Calculated properties

- Ag4SbS5 (I4/m): DFT-r2SCAN closest Sb–S contact distance 2.59 Å, closest Ag–S contact distance 2.60 Å